First-principles data

r2SCAN run on N at the Σ11 (113)[1-10] symmetric tilt grain boundary in fcc Cu, one solute atom per 0.85 nm² (remark: this method missed its lab check) finished: segregation energy at the most stable site, relative to an interstitial site in bulk Cu (negative = favorable segregation) = -0.61 eV
rev-vdW-DF2 run on Ir(111): C₂H₄* → 2 CH₂* (remark: not checked against measurements) finished: reaction energy for separately adsorbed reactants and products = 0.34 eV
DD-PBE0 on HSE06 geometries run on monoclinic HfO2 [P21/c], Ni on Hf's site, charge -2, spin 1, about C1 symmetry, nucleus: O with 3 Hf at 2.10 to 2.19 Å and 1 Ni at 2.20 Å, 2.2 Å from the atom with the most spin finished: isotropic ¹⁷O hyperfine constant A_iso = -15.5 MHz, uniaxial hyperfine constant b of the oxygen-17 nucleus (A∥ = a + 2b) = -3.09 MHz, ¹⁷O NQCC = -1.14 MHz, integrated spin magnetization in the atom's Voronoi volume = 0.029 electrons
LAK with a full core hole on r2SCAN geometries run on amorphous In-Ga oxide (In:Ga = 1:1), O atom (neighbours Ga at 1.85 Å (which has 5 O), In at 2.02 Å (6 O), In at 2.22 Å (6 O)), defect-free, quenched sample 2, 1 eV broadening, energy scale calibrated to ZnO's measured peak (remark: such values missed their lab check; a learned potential made the glass) finished: oxygen K-edge XAS onset (0.25 Mb cross-section threshold) = 531.45 eV, normalized first moment of the O K-edge XAS spectrum over 528–548 eV = 538.70 eV, location of the 1st of 5 maxima in the O K-edge absorption cross-section = 532.8 eV, energy position of oxygen K-edge XANES peak 2 of 5 = 534.6 eV, energy of the 3rd of 5 absorption maxima at the oxygen K edge = 538.7 eV, photon energy of the 4th of 5 absorption maxima at the oxygen K edge = 541.5 eV
r2SCAN run on a-InGaZnO (In:Ga:Zn = 3:1:1), O atom (bonded to 3 In; 2.98 Å from the defect) at interstitial H (charge -1; as a hydroxyl; nearest metals In at 2.6 Å, In at 2.6 Å, In at 3.2 Å, Ga at 3.3 Å and Zn at 3.7 Å) (remark: not checked against measurements; a learned potential made the glass; metals trap two of the electrons, and in HSE06 such forms are almost never as stable as charge +1; without the cell's charged background, about 0.2 eV higher per unit of positive charge; with the core hole its sign may differ) finished: O 1s BE shift (initial state only) vs. mean O BE of the defect-free film = -0.39 eV, initial-state O 1s core-level shift (CLS) from the same atom's binding energy in the pristine structure = 0.05 eV
transition-state theory with Eckart tunneling on PBE0-D3(BJ)//ωB97X-D3(BJ) run on the gas-phase ligand exchange Ru(C2H5)Cp(CO)2 + Al(CH3)2Cl → RuCpCl(CO)2 + Al(C2H5)(CH3)2 (remark: not checked against measurements) finished: log₁₀[k_∞(100 °C)/(cm³ molec⁻¹ s⁻¹)] = -33.3, log₁₀[k_∞(200 °C)/(cm³ molec⁻¹ s⁻¹)] = -29.6, log₁₀[k_∞(300 °C)/(cm³ molec⁻¹ s⁻¹)] = -27.2, log₁₀[k_∞(400 °C)/(cm³ molec⁻¹ s⁻¹)] = -25.4
scalar-relativistic LDA run on isolated system of one neutral bromine atom and one neutral tellurium atom, lowest electronic state found, head-on collision, by centre-of-mass energy (remark: not checked against measurements) finished: minimum internuclear distance at a collision energy of 1000 eV = 0.679 Å, minimum internuclear distance at a collision energy of 3000 eV = 0.4778 Å
r2SCAN+rVV10 run on β-Si₃N₄(101̄0) with 1.5 HF/nm² adsorbed on the bare surface, 1.32 nm² cell (remark: a rebuilt layer, which a real surface needn't reach) finished: ⟨q_Bader⟩, added H, CN_N = 1 = 0.45 e, mean H-N bond length for added H bonded to 1 N = 1.016 Å
PBEsol on HSE06 geometries run on Si, Au_Si–N_Si pair, charge -1, spin 1/2, about Cs symmetry, nucleus: Si with 3 Si at 2.31 to 2.34 Å and 1 Au at 2.36 Å, 2.36 Å from the atom with the most spin (remark: rough, as it's sensitive to the k-mesh; the isotropic part lacks core polarization) finished: Si-29 contact hyperfine constant = 11.5 MHz, A_dip(²⁹Si) (A∥ = A_iso + 2A_dip) = 0.32 MHz
PBEsol on HSE06 geometries run on monoclinic Ga₂O₃, Mg_Ga center, charge +1, spin 1, on the Ga site with 6 O at a mean 2.00 Å, about C1 symmetry, nucleus: Mg with 6 O at 1.99 to 2.15 Å, part of the defect, 2.15 Å from the atom with the most spin finished: ²⁵Mg quadrupolar coupling constant C_Q = 4.12 MHz, integrated spin magnetization in the atom's Voronoi volume = -0.005 electrons
r2SCAN+rVV10 run on rutile TiO2 with 1 Ca for Ti and 2 Ta for Ti in 8 formula units, lowest arrangement found, stress-free, space group Cm (remark: not checked against measurements) finished: theoretical energy gap = 2.5 eV
transition-state theory on r2SCAN+rVV10 run on bare Mo(110) surface, reaction MeSH → CH3S* + H* (MeSH = methanethiol), 1.12 nm² cell, gas at 10 Pa (remark: this method missed its lab check on sticking probabilities; an upper limit; no saddle was found) finished: log10 of the reaction probability per surface collision at 250 °C = 0.0
optB88-vdW//rev-vdW-DF2 run on elementary step CHNH₂* + * → CHNH* + H* on Al₃Ta(110) with Al termination (remark: not checked against measurements) finished: reaction energy for separately adsorbed reactants and products = 0.11 eV
r2SCAN+rVV10 run on AlN(0001), with three F for every four top Al atoms, etch step *AlF + *N + HF(g) + H2O(g) → *AlF-F + *N-H + H2O(g) (HF splitting its H-F bond over AlF and N, with H2O as the proton's relay), at a site with one N that starts bonded to Al at 1.91, Al at 1.93, Al at 1.94 and Al at 1.95 Å, 1.00 nm² cell (remark: not checked against measurements; a higher saddle may lie on the way; a lower path may exist; other bonds change too; the polar slab has an unscreened field; the saddle covers only a later part of the step) finished: activation energy from the adsorbed state = 2.65 eV, transition-state energy relative to the separated reactants = -1.34 eV
transition-state theory on PBEsol with r2SCAN+rVV10's prefactor run on single Fe adatom on one-layer MoS₂ (remark: the same calculation in r2SCAN+rVV10 missed its lab check on barriers) finished: single-path hopping rate in the most favourable direction at 25 °C = 0.021 s⁻¹, single-path hopping rate in the most favourable direction at 100 °C = 17 s⁻¹, single-path hopping rate in the most favourable direction at 250 °C = 36000 s⁻¹, single-path hopping rate in the most favourable direction at 400 °C = 2.5e+06 s⁻¹
B2GP-PLYP-D3(BJ)//ωB97X-D3(BJ) run on gaseous MoCpH, name: (cyclopentadienyl)hydridomolybdenum (remark: a ground state's spin is unsure) finished: electronic energy of the S = 2 state relative to the S = 1 state = 0.21 eV
HSE06 ΔSCF on r2SCAN geometries run on amorphous InGaZnO₄ cooled from the melt at 270 K/ps, Zn atom (with a share of the trapped electrons; neighbours O at 1.93, 1.95 and 2.01 Å; nearest metal Zn at 2.62 Å; 4.1 Å from the defect) at interstitial H (charge -1; as a hydroxyl; nearest metals Zn at 2.5 Å, Ga at 2.6 Å, Zn at 2.6 Å, Ga at 2.8 Å and In at 2.8 Å) (remark: not checked against measurements; a learned potential made the glass; it may ionize in a larger cell; metals trap two of the electrons, and in HSE06 such forms are almost never as stable as charge +1; without the cell's charged background, about 0.2 eV higher per unit of positive charge) finished: Zn 2p core-level shift (CLS) from the mean Zn binding energy in the pristine film = -0.48 eV
r2SCAN-D4//ωB97X-D3(BJ) run on dissociative ionization of gaseous HfF₄(CO) to HfF₄⁺ + CO + 2e⁻ by electron impact (remark: not checked against measurements) finished: thermochemical onset at 0 K = 14.04 eV
r2SCAN+rVV10 run on wurtzite GaN with Mg on 8.33% of the cation sites and Ti on 8.33% of the cation sites, (0001) film at +2% biaxial strain, one quasi-random Ga40Mg4Ti4N48 cell, single domain (remark: not checked against measurements) finished: stiffness matrix element C11 = 302 GPa, stiffness matrix element C12 = 110 GPa, stiffness matrix element C13 = 97 GPa, stiffness matrix element C33 = 299 GPa, stiffness matrix element C44 = 92 GPa
transition-state theory on optB88-vdW//r2SCAN+rVV10 run on bare W(110) surface, Si2Cl6 adsorbed on a full inhibitor layer of butanethiol (bound by BuSH → C4H9* + S* + ½ H2; 2.7 per nm²), 1.48 nm² cell, gas at 10 Pa (remark: not checked against measurements; with estimated vibrations) finished: log10 of the equilibrium fractional coverage by the intact molecule at 400 °C, ignoring reactions = -7.4
DD-RSH-CAM run on GaAl₇N₈ [Cm], Be_Ga center, an ordered alloy (remark: a further charge may be stable; this method missed its lab check) finished: upper limit of the stable charge-state range = 0.00 e, lowest charge state that is stable = -1 e
RPBE//rev-vdW-DF2 run on SiCl₂* on Ni/Si-terminated NiSi(111) precovered with 3.5 Cl*/nm², 1.16 nm² cell (remark: the same calculation in rev-vdW-DF2 missed its lab check on clean surfaces) finished: adsorbate binding energy (negative = attractive) = -0.91 eV, shift in adsorption energy vs. the clean surface (positive if weaker) = 0.88 eV
r2SCAN-D4//ωB97X-D3(BJ) run on gaseous Fe(CO)3(OH2)⁻, doublet, in loosely held pieces, anion of: aquatricarbonyliron (remark: a ground state's spin is unsure) finished: electronic energy difference E(quartet) − E(doublet) = 0.44 eV
HSE06 run on alpha-Al2O3 [R-3c], F on O's site next to a vacancy of Al, charge -1, spin 1/2, about C1 symmetry, nucleus: Al with 6 O at 1.83 to 1.99 Å, 1.93 Å from the atom with the most spin finished: aluminum-27 nuclear quadrupole coupling eQV_zz/h = 3.12 MHz, quadrupolar asymmetry parameter η_Q = 0.50, integrated spin magnetization in the atom's Voronoi volume = -0.006 electrons, atomic s spin population ρ_s (PAW sphere) = -0.003 electrons, atomic p spin population ρ_p (PAW sphere) = -0.004 electrons, d-orbital spin population in the atom's PAW sphere = -0.001 electrons
r2SCAN+rVV10 run on wurtzite AlN with Sc on 45.8% of the cation sites, stress-free, one quasi-random Al26Sc22N48 cell, lowest unconstrained path found for polarization reversal in 48 formula units (remark: the saddle is unconfirmed) finished: V/N_cation at the transition state = 22.90 Å^3, axial ratio c/a at the transition state = 1.282, theoretical energy gap (at the transition state) = 1.7 eV
r2SCAN + transition-state theory run on oxygen vacancy (V_O) in amorphous gallium zinc oxide with Ga:Zn = 5:1, 174-atom sample no. 6 (remark: a learned potential made the glass; not checked against measurements) finished: log10 of the defect diffusion coefficient in cm²/s at 100 °C, with the Fermi level at the CBM and trapping at charge 0 = -27.9, log10 of the defect diffusion coefficient in cm²/s at 200 °C, with the Fermi level at the CBM and trapping at charge 0 = -21.9, log10 of the defect diffusion coefficient in cm²/s at 300 °C, with the Fermi level at the CBM and trapping at charge 0 = -18.1, log10 of the defect diffusion coefficient in cm²/s at 400 °C, with the Fermi level at the CBM and trapping at charge 0 = -15.4
transition-state theory on PBE0-D3(BJ) run on gas-phase reaction AsF3 + NH3 → AsF2(NH2) + HF (remark: not checked against measurements; the barrier from the reactants' complex may be much higher) finished: log10(k_obs/s⁻¹) under pseudo-first-order conditions, 100 Pa co-reactant, 200 °C = -2.3, log10(k_obs/s⁻¹) under pseudo-first-order conditions, 100 Pa co-reactant, 300 °C = -1.4, log10(k_obs/s⁻¹) under pseudo-first-order conditions, 100 Pa co-reactant, 400 °C = -0.7
transition-state theory on optB88-vdW//r2SCAN+rVV10 run on OH-terminated a-WO₃ (4.1 OH/nm²) as a model for tungsten native oxide, reaction O-H* + MoCl5 → O-MoCl4* + HCl at a full inhibitor layer of (dimethylamino)trimethylsilane (bound by SiMe3(NMe2) + H* → SiC3H9* + C2H7N; 2.7 per nm²), 1.46 nm² cell, gas at 10 Pa (remark: not checked against measurements; a product has no bond to the surface, and might desorb; a surface atom is drawn up, over an unknown barrier; from a constrained structure, not a true saddle; its electronic state is in doubt; may be too low, as electrons probably enter the slab's coarsely sampled conduction band; one patch of a glass that a learned potential made; the true top may be higher; with estimated vibrations) finished: common logarithm of the net per-site reaction rate in s⁻¹ at 250 °C, competition from other reactions ignored = -18.0, common logarithm of the net per-site reaction rate in s⁻¹ at 400 °C, competition from other reactions ignored = -14.0, common logarithm of the net per-site reaction rate in s⁻¹ at 550 °C, competition from other reactions ignored = -11.5
optB88-vdW//rev-vdW-DF2 run on CH-covered Ru(101̄5), 1.35 nm² cell finished: mean reaction energy per adsorbate for forming the adlayer from CH₄(g) and H₂(g), at 13.3 nm⁻² = 0.98 eV, mean reaction energy per adsorbate for forming the adlayer from CH₄(g) and H₂(g), at 14.8 nm⁻² = 1.14 eV
a collision-limit estimate on ωB97M-V//PBE0-D3(BJ) run on gas-phase reaction V(OEt)4 → V(OEt)3 + OEt (remark: not checked against measurements) finished: common logarithm of an upper bound on the high-pressure-limit rate constant in s⁻¹ at 200 °C = -15.1, common logarithm of an upper bound on the high-pressure-limit rate constant in s⁻¹ at 300 °C = -8.8, common logarithm of an upper bound on the high-pressure-limit rate constant in s⁻¹ at 400 °C = -4.3
rev-vdW-DF2 run on cyclo[C(CH₂CH₃)(SiH₂)CHCHCHCH]* on Ni-terminated δ-Ni₂Si(100) (b < a < c setting) (remark: this method missed its lab check) finished: formation energy referenced to gas-phase CH₄, SiH₄ and H₂ = 4.22 eV
r2SCAN run on AuAl [P2₁/m] (remark: not checked against measurements) finished: Sharvin conductance per unit area through the (111) plane = 0.542 ×10¹⁵ S/m², average Sharvin conductance per unit area over all plane orientations = 0.553 ×10¹⁵ S/m²